DFT results

A complex of a substitutional Bi impurity and a substitutional P impurity in diamond-cubic Ge (at the measured lattice, charge 0, atom: Bi with 3 Ge at 2.71 Å and 1 P at 3.26 Å, part of the defect) was studied in PBEsol ΔSCF on r2SCAN geometries (remark: such values missed their lab check, which had only other elements; one k-point can split like atoms by about 0.3 eV; the frozen core may make Bi's shifts too large), where its Bi 4f BE shift referenced to the bismuth-on-germanium defect with charge +1 equals -0.67 eV.